When the aqueous cleavage of the Si-O bond of Si(OSiH3)2(SiH3)-OSiH3 (a cluster model of silicon's native oxide) by water (associative mechanism, in pure water, 3 extra water molecules treated explicitly) is calculated with ωB97M-V/C-PCM//B3LYP-D4 (remark: this method missed its lab check), the Gibbs energy change ΔG for forming the prereaction complex from the separated reactants at 25 °C is 37.4 kJ/mol, the ΔG(separated reactants → TS1) for Si-O formation with 2 H transfers at 25 °C is 107.4 kJ/mol, the ΔG(INT) vs. separated reactants (adduct, 25 °C) is 93.2 kJ/mol and the Gibbs free energy of the product complex relative to the separated reactants at 25 °C is 36.9 kJ/mol. We ran CCSD(T)//PBE0-D3(BJ) on the gas-phase reaction Ru(PF3)4 → Ru(PF3)3 + PF3 (remark: a ground state's spin is unsure) and found that its BDE_298 is 180.4 kJ/mol. We ran r²SCAN on H interstitial in amorphous In₂O₃ (q = -1, H–In = 1.75 and 2.26 Å, nearest O at 2.33 Å from H) (remark: a learned potential made the glass; this method's wavenumbers just missed their lab check) and found that its highest harmonic wavenumber of H is 1719 cm^-1 and its Bader charge on H is -0.43 e. When the reaction Si-Si + NH3 → Si-NH2 + H-Si of one molecule with one Si-Si bond in a-Si:H with 10 at.% H (H₁₂Si₁₀₈ model) (scission of a representative 2.33 Å Si–Si bond, attacked end attached to 4 Si, leaving end to 4 Si at 98°, 99° and 102° relative to the scissile bond) is calculated with r²SCAN on r²SCAN+rVV10 geometries (remark: the same calculation in r2SCAN+rVV10 missed its lab check on reaction energies; a learned potential made the glass; other bonds change too; some cells of the glass have a lower form), the ΔrE relative to the infinitely separated molecule and glass, negative if exoergic is 1.68 eV. When the aqueous [Ru(NO₃)(OH)(H₂O)₄] complex (octahedral, singlet, ligand bound by 1 O; ligand, in any protonation state: nitrate) is calculated with ωB97M-V/SMD//B3LYP-D4 with no outer waters, the IAO partial charge of Ru is 0.90 e, the sum of IAO partial charges over the atoms of the NO₃ ligand is -0.79 e, the average IAO charge per water ligand is 0.15 e, the IAO partial charge of the OH ligand is -0.69 e and the maximum hydrogen IAO charge is 0.432 e. When the etch step (*Ge)2(*GeH)SiH + Cl2(g) → (*Ge)2SiHCl + *GeHCl (Cl2 breaking the Si-Ge dimer bond) on (100)-(2×1) Si₀.₅Ge₀.₅ with one H on each dimer atom (initial Si site coordination: 1 H at 1.49 Å + 3 Ge at 2.38/2.39/2.44 Å, A_cell = 1.22 nm²) is calculated with transition-state theory on rev-vdW-DF2//r²SCAN+rVV10 (remark: r2SCAN+rVV10 missed its lab check on barriers; a lower path may exist; one random arrangement of the alloy), the log10 of the rate in s⁻¹ at which a free site reacts over the barrier with the gas at 1 Torr, 25 °C is 3.2, the log10 of the rate in s⁻¹ at which a free site reacts over the barrier with the gas at 1 Torr, 250 °C is 3.1, the log10 of the rate in s⁻¹ at which a free site reacts over the barrier with the gas at 1 Torr, 600 °C is 3.2, the log10 of the rate coefficient in s⁻¹ for crossing the activation barrier from the adsorbed state, 25 °C is 9.3, the log10 of the rate coefficient in s⁻¹ for crossing the activation barrier from the adsorbed state, 250 °C is 10.7 and the log10 of the rate coefficient in s⁻¹ for crossing the activation barrier from the adsorbed state, 600 °C is 11.4. When CoCp(CO)2 adsorbed on bare Ge(100), with buckled dimers (p(2×2)) (undissociated, 0.78 molecules/nm²) is calculated with ωB97M-V//r²SCAN+rVV10 (remark: the same calculation in r2SCAN+rVV10 missed its lab check), the binding energy to the surface (negative if bound) is -1.30 eV. When the gas-phase dissociative electron attachment e⁻ + ZrHF3 → ZrF3 + H⁻ is calculated with r²SCAN-D4//ωB97X-D3(BJ) (remark: not checked against measurements), the thermochemical reaction threshold ΔE(0 K) is 2.36 eV. We ran HSE06 on a Si dangling bond (backed by two Si and one O) near the interface of ZrO2/SiO2 on Si(001) (0.6 Å into the Si from interface 1, the upper (001) face of Si against SiO2) (remark: one site in one model; this method failed its lab check) and found that its +1/0 trap level above the silicon valence band edge is 0.41 eV, its EC − Et (+1/0, Si) is 0.71 eV, its thermodynamic transition level ε(+1/0) relative to the valence band maximum of amorphous SiO₂ is 4.38 eV, its EC − Et (+1/0, a-SiO₂) is 3.09 eV, its thermodynamic transition level ε(+1/0) relative to the valence band maximum of amorphous ZrO₂ is 3.51 eV and its EC − Et (+1/0, a-ZrO₂) is 1.56 eV. We ran r²SCAN+rVV10 on wurtzite GaN with La on 8.33% of the cation sites ((0001) film at -1% biaxial strain, one quasi-random Ga44La4N48 cell) and found that its mean qB(Ga) is 1.65 e, its mean qB(La) is 1.85 e and its mean qB(N) is -1.67 e. We ran harmonic transition-state theory on optB88-vdW//rev-vdW-DF2 on Cl loss from adsorbed Mo(NH₂)Cl₅ to give Mo(NH₂)Cl₄* and Cl* on β-Mo₂N(001) with Mo/N termination (remark: the same calculation in rev-vdW-DF2 missed its lab check on barriers) and found that its log10 of the forward rate constant in s⁻¹ at 200 °C is 10.9, its log10 of the forward rate constant in s⁻¹ at 300 °C is 11.3, its log10 of the forward rate constant in s⁻¹ at 400 °C is 11.6 and its log₁₀(k_−1/s⁻¹), reverse step, per site with θ = 1 for each reacting adsorbate, T = 300 °C is -14.1. When the reaction AsH3(g) → AsH2* + H* (dissociative adsorption) at the two atoms of one dimer (bare Si and bare Si) on clean Si(001)-(2×1) with one P substituted at the closest like top-layer site that is not bonded to the reaction site (2.36 nm² slab cell) is calculated with transition-state theory on HSE06-D3(BJ)//r²SCAN+rVV10 (remark: r2SCAN+rVV10 missed its lab check on barriers; the adsorbed state is at another site), the lg(k/s⁻¹), adsorbed state → TS, at 400 °C is 7.8, the lg(k/s⁻¹), adsorbed state → TS, at 600 °C is 8.9, the lg(k/s⁻¹), adsorbed state → TS, at 800 °C is 9.6 and the lg(k/s⁻¹), adsorbed state → TS, at 1000 °C is 10.1.